DFT results

| formula | space group | case | method | remark | result |
|---|---|---|---|---|---|
| quartz (SiO2) | P3221 | Pt at an interstitial site | hybrid DFT (HSE06) | a lower state may be missing; spin-orbit coupling matters here, and is left out; less sure for a partly filled d or f shell; the host's gap may be too narrow; this method missed its lab check | (2+/1+) double donor level above the valence band 1.67 eV; (2+/1+) double donor level below the conduction band 6.15 eV; (1+/0) donor level above the valence band 3.59 eV; (1+/0) donor level below the conduction band 4.23 eV; (0/2-) transition level above the valence band 6.25 eV; (0/2-) transition level below the conduction band 1.57 eV |
| clean TiN(100) surface | - | C atom (bonded to N and 2 C; 3.3 Å above the adsorbate-free surface's top heavy atom) of intact adsorbed benzotriazole, adsorbate coverage of 0.86 per nm² | RPBE ΔSCF on r2SCAN+rVV10 geometries | not checked against measurements | core-level C 1s binding-energy shift (relative to C bonded to N and 2 C in gaseous benzotriazole, 1.38, 1.40 and 1.41 Å from its heavy neighbours, after adding the adsorbate-free surface's work function) -2.47 eV |
| NH on Si-terminated C54-TiSi2(111) | - | - | rev-vdW-DF2 | this method missed its lab check | formation energy w.r.t. NH3(g) + H2(g) -0.49 eV |
| Al at the Mo(110)/TaN(0001) coincidence interface with Ta-terminated WC-type TaN | - | on the most open Mo position, 1 solute per 1.05 nm², 15:14 surface-cell ratio, 0.4° in-plane rotation, TaN under 1.4% and -0.7% strain | DFT (r2SCAN) | not checked against measurements; an idealized interface, with no sites tried inside the TaN | energy change on moving the solute from a substitutional site in bulk Mo to the segregation site 0.07 eV |
| the reaction MoH2Cp2* → MoH2(Cp)* + (Cp)* on Mo(110) precovered with 1.7 (Cp) per nm² | - | 1.75 nm² cell | harmonic transition-state theory on rev-vdW-DF2 | this method missed its lab check on clean surfaces' barriers; the barrier may be far too high, as the path may not begin at the reactant's lowest pose; may be too fast, as any rise to the separated fragments isn't counted | log10(kf/s⁻¹) at 200 °C 2.3; log10(kf/s⁻¹) at 300 °C 4.2; log10(kf/s⁻¹) at 400 °C 5.6; log10 of the probability of reaction per impinging gas molecule at 300 °C, provided the layer does not block it 0.0 |
| cluster of 3 Sn atoms on Cu(100) | - | most stable flat-lying geometry | r2SCAN+rVV10 | - | minimum Sn-Sn interatomic distance in the cluster 2.98 Å; minimum distance to surface Cu atoms 2.55 Å; overall charge state of the cluster from Bader charge analysis 0.57 e; net spin magnetization of the cluster by Hirshfeld partitioning 0.0 μ_B; metal–support adhesion energy of the whole cluster, with the free cluster held in its adsorbed shape (positive if bound) 7.50 eV |
| Si nitride Si-N scission by HF (Si(NHSiH3)2(NH2)-NH2 cluster, aqueous phase) | - | 3 additional explicit H₂O, etchant at 1 mol L⁻¹, associative reaction path | PBE0-D3(BJ)/SMD//B3LYP-D4 | this method missed its lab check | complexation free energy at 25 °C (reactant complex minus separated reactants) -7.7 kJ mol⁻¹; G(TS1) − G(separated reactants) for Si–F formation at 25 °C 18.2 kJ mol⁻¹; free-energy difference at 25 °C (first intermediate, an adduct, minus separated reactants) -43.9 kJ mol⁻¹; ΔG(separated reactants → adduct Int2) at 25 °C -43.2 kJ mol⁻¹; relative free energy of TS2 at 25 °C (Si-N cleavage, separated reactants taken as zero) -19.7 kJ mol⁻¹; Gibbs energy ΔG of the post-reactive complex relative to the reactants at infinite separation (25 °C) -84.9 kJ mol⁻¹ |
| amorphous Si3N4 with surface densities of 4.3 NH2 and 4.3 NH per nm² | - | reaction N-H* + Ru(tmm)(CO)3 → N-Ru(CO)3(tmm·H)* (Ru(tmm)(CO)3 = tricarbonyl(trimethylenemethane)ruthenium) at a full inhibitor layer of butylamine (bound by BuNH2 → C4H11N*; 1.7 per nm²), in-plane cell area 1.16 nm², pressure of the gas 10 Pa | transition-state theory on rev-vdW-DF2//r2SCAN+rVV10 | not checked against measurements; a higher saddle may lie on the way; an unconfirmed saddle; its edge-sharing tetrahedra may be unusually reactive; one patch of a glass that a learned potential made; the slab has a lower form; with estimated vibrations | Arrhenius activation energy at 250 °C, relative to the adsorbed state 1.26 eV; log10 of the rate constant from the adsorbed state in s⁻¹ at 250 °C 0.2; log10 of the gross forward rate per site in s⁻¹ at 250 °C, not corrected for the reverse reaction -7.8 |
| CHC adsorbed on Ru(10-15) | - | - | rev-vdW-DF2 | - | net Bader charge of the adsorbate -0.76 e; adsorption-induced work function change at a coverage of one adsorbate per 1.35 nm² -0.08 eV; highest adsorbate normal-mode frequency (harmonic approximation) 2952 cm⁻¹ |
| ordered Hf0.5Zr0.5O2 | Cmmm | Au incorporated on the Hf sublattice | DFT (r2SCAN) | - | gold Bader net charge at a total defect charge of +1 1.77 e; gold Bader net charge at a total defect charge of 0 1.52 e; gold Bader net charge at a total defect charge of -1 1.28 e; gold Bader net charge at a total defect charge of -2 0.99 e; gold Bader net charge at a total defect charge of -3 0.49 e |
| the gas-phase reaction Te(tBu)2 + H2O → Te(tBu)(OH) + isobutane | - | - | ωB97M(2)//PBE0-D3(BJ) | not checked against measurements | enthalpy change of the reaction at 298 K 16.5 kJ mol⁻¹ |
| a-In–Ga–Zn–O with cation ratio In:Ga:Zn = 1:3:2 | - | Zn atom (neighbours O at 1.94, 2.04 and 2.07 Å; H at 1.66 Å; nearest metal Ga at 2.83 Å; 1.66 Å from the defect) at an O vacancy holding one H (charge +1; as H on metal; the missing O was bonded to 1 In, 1 Ga and 1 Zn; nearest metals Zn at 1.8 Å, In at 2.2 Å, Ga at 2.7 Å, Zn at 3.3 Å and Zn at 3.7 Å) | LAK ΔSCF on r2SCAN geometries | not checked against measurements; a learned potential made the glass; without the cell's charged background, about 0.2 eV higher per unit of positive charge | Zn 2p chemical shift in binding energy, referenced to the average of all Zn sites in the defect-free film 0.16 eV |